formula	symmetry	case	theory	remark	result
hexacelsian (Al2BaSi2O8)	P-3	-	PBEsol	-	theoretical bandgap 4.98 eV
TaFeCa2O6	I4/m	-	PBE	not the ground state	magnetization M 0.50 Bohr magnetons per atom
CuNaCl2	R-3m	-	r2SCAN	doubtful	hole conductivity effective mass (directional harmonic mean) 3.772 m_e
InGaN2	P3m1	P3m1 order with 50% unlike pairs	PBEsol	-	energy measured from that of the P3m1 ordering with an unlike-pair fraction of 25% -0.451 meV per atom
ordered Hf0.5Zr0.25Ti0.25Si	Pm	under biaxial strain of -0.8% in the (010) plane	r2SCAN	-	longest Si bond length in the first coordination shell 2.879 Å; ε_zz (z normal to the (010) plane) 0.595 %
YScN2	P4/mmm	-	r2SCAN	-	mean atomic volume 13.2 A^3/atom
MgZnO2	R-3m	-	PBEsol+D3(BJ)	doubtful: it includes the strain energy of another functional's geometry	ΔE relative to Cm -47.66 meV per atom
SnRuSr2O6	I4/m	pressurized to 2.5 GPa	PBE	-	theoretical bandgap 0.00 eV
ordered Ga0.4Al0.6P0.4As0.6	R3m	-	MACE-MPA-0 (machine-learned potential)	-	mean atomic volume 22.4 A^3/atom
WB4	Immm	+0.75% biaxial strain in the (001) plane	LDA (VWN)	-	mean density of states in a window of roughly ±0.2 eV centred on E_F 0.084 states/eV per atom
NbZrSr2O6	P4/mmm	P4mm symmetry prior to optimization	MACE-MPA-0 (machine-learned potential)	-	heat of formation -3.11 eV/atom
Al2InN2As	P3m1	-	optB88-vdW	-	mean density of states in a window of roughly ±0.2 eV centred on E_F 0.125 states/eV per atom
SnHfSi2O8	I-4m2	-	PBEsol	-	hole conductivity effective mass (directional harmonic mean) 2.304 m_e
ordered Mg1.5Zn0.5SiO4	R-3m	-	SevenNet-0 (machine-learned potential)	-	bulk modulus 173 GPa
Sb2SeTe2	-	sheet, under an in-plane biaxial strain of +0.5%	HSE06@PBE	-	theoretical smallest direct gap 1.242 eV
ScGa5N6	R3	-	MACE-MPA-0+D3(BJ) (machine-learned potential)	-	softest optical mode frequency at q = 0 (negative if unstable) 133.1 cm-1